vdW-DF2 run on monoclinic Bi1 S3 Sb1 [C2/m] finished: theoretical band gap Eg = 0.7 eV
DFT-PBEsol run on rhombohedral BaAuO2 (barium gold oxide) [R-3m] finished: cell volume per atom = 23 Å^3/atom
BEEF-vdW run on CaRu6P4 [P-6m2], neutral N interstitial, 33-atom cell, from the pure elements (remark: doubtful: it includes the strain energy of another functional's geometry) finished: ΔEf = 2.0 eV
rev-vdW-DF2 run on rhombohedral TaV3Te8 (tantalum vanadium telluride) [R-3m], isolated sheet, 2L finished: net magnetic moment μ = 0.3 μB/atom
MS1 run on RbLiTe [P4/nmm], Ba substituting for Rb, 1 in 16 (remark: doubtful: it includes the strain energy of another functional's geometry) finished: substitutional energy = 0.7 eV
optB88-vdW run on monoclinic Cs4CuAgAs2 (cesium copper silver arsenide) [C2/m] (remark: doubtful: it includes the strain energy of another functional's geometry) finished: E_f = -0.4 eV atom⁻¹
WC run on tetragonal Pt-Au compound PtAu [P4/nmm] finished: DOS within ~0.2 eV of EF = 0.964 states/eV per atom, mean Fermi velocity ⟨vF⟩ = 3.844 10⁵ m/s
MS-PBEl run on trigonal Pt-Pd compound Pt7Pd2(0001) surface [P-31m], 6.8 Å thick film finished: DOS within ~0.2 eV of EF = 2.314 states/eV per atom
DFT-HSE06 run on K4CdBr6 [R-3c], neutral Cd vacancy, 44-atom cell, from the pure elements (remark: doubtful: it includes the strain energy of another functional's geometry) finished: ΔEf = 5.8 eV
DFT-r2SCAN run on hexagonal YNiP (yttrium nickel phosphide) [P63/mmc] finished: a = 3.871 Å, length of lattice vector c = 15.58 Å
DFT-HSE06 run on CsInBr2 [C2/c], (001) surface, 13.3 Å film finished: theoretical band gap Eg = 3.2 eV
SG4 run on hexagonal Y6GaSb2 (yttrium gallium antimonide) [P-62m], (10-10) facet, 14.1 Å thick film (remark: doubtful: it includes the strain energy of another functional's geometry) finished: specific surface energy = 1.0 J m-2
SCAN+rVV10 run on monoclinic Cd3 Hg2 Se2 Te3(010) surface [Cm], 9.0 Å thick film finished: EA = 4.3 eV
DFT (LDA) run on monoclinic Ag-Cu compound Ag4Cu5 [Cm], substitutional Pd on the Cu site (Pd_Cu) (site 2 of 5), 1/20 substitution finished: DOS within ~0.4 eV of EF = 0.294 states/eV per atom
AM05 run on rhombohedral Ti2In2N (titanium indium nitride) [R-3m], (11-20) facet, 9.4 Å thick film finished: work function = 3.3 eV
HISS+SOC run on RbLiGeF6 [P312], (11-20) surface, 5.2 Å film finished: VBM depth below vacuum = 11.6 eV
DFT-HSE06 run on tetragonal TmMn2Ge2 (thulium manganese germanide) [I4/mmm] finished: net magnetic moment μ = 1.9 μB/atom
DFT-HSE06 run on orthorhombic calcium peroxide (CaO2) [Immm] finished: cell volume per atom = 13 Å^3/atom
DFT-r2SCAN run on tetragonal ScNbSi (scandium niobium silicide) [P4/nmm], (100) facet, 7.7 Å thick film finished: work function = 3.7 eV
DFT-HSE06 run on orthorhombic Al2 B2 Ga1 N5(010) surface [Imm2], 14.3 Å thick film finished: VBM depth below vacuum = 4.8 eV
PET-MAD-S 1.6 (machine-learned potential) run on Y5Cu4Ga [P4/mmm], (110) surface, 7.3 Å film finished: specific surface energy = 1.1 J m-2
DFT-r2SCAN run on triclinic Ge4 Se1 Sn4 Te7 [P1] finished: a = 4.307 Å, lattice constant b = 7.501 Å, length of lattice vector c = 15.24 Å
DFT-HSE06 run on Ca2CrNbO6 [P21/c], neutral Nb vacancy, 40-atom cell (remark: not the ground state) finished: average displacement of first-nearest-neighbor atoms away from the defect site = 0.266 Å, largest atomic shift in the host crystal = 0.371 Å
DFT-r2SCAN run on hexagonal Sc2Se (scandium selenide) [P63/mmc], (10-11) facet, 8.9 Å thick film finished: DOS within ~0.2 eV of EF = 1.044 states/eV per atom